{"formula": "InGaO3", "sg": "P63/mmc", "xc": "PBE", "computed band gap E_g [eV]": 1.34, "observed": "InGaO3 (β-Ga2O3 type, C2/m): band gap = 3.3 eV (approximate)"}
{"formula": "Zr2Ti2CrN5", "sg": "Immm", "xc": "WC", "computed band gap E_g [eV]": 0.00}
{"formula": "Sn2CGe", "sg": "P-6m2, #187", "xc": "rev-vdW-DF2", "DOS near E_F (about ±0.2 eV) [states/eV per atom]": 0.665}
{"formula": "W2Mo2S7Se", "sg": "Pm, #6", "case": "(001) biaxial strain, ε = -1%", "xc": "GFN1-xTB (tight binding)", "remark": "doubtful: it relaxed to a cell whose proportions differ from the given one's by over 8%", "conduction-band effective mass [mₑ]": 0.90}
{"formula": "In3P2As", "sg": "Imm2", "xc": "PBEsol+D3", "conduction-band effective mass [mₑ]": 0.03}
{"formula": "wurtzite MgO", "sg": "P63mc, #186", "case": "+3.6% shear deformation between [1-100] and [0001]", "xc": "GW (G0W0 from PBE)", "computed band gap E_g [eV]": 5.48, "observed": "unstrained MgO (rock-salt, Fm-3m): band gap = 8.0 eV (approximate value)"}
{"formula": "L12 Pt3Ni", "sg": "Pm-3m, #221", "case": "+1% biaxial strain in (001), no Poisson relaxation", "xc": "PBE", "mean distance to the closest neighbouring atom [Å]": 2.756, "minimum first-shell distance around Ni [Å]": 2.756, "maximum distance from Ni to its first-shell neighbors [Å]": 2.770}
{"formula": "PtSSe", "sg": "P3m1, #156", "case": "P3m1 atomic arrangement with 60% mixed pairs", "xc": "rev-vdW-DF2", "remark": "doubtful: it relaxed to a cell whose proportions differ from the given one's by over 8%", "volume per atom [Å3/atom]": 20.0}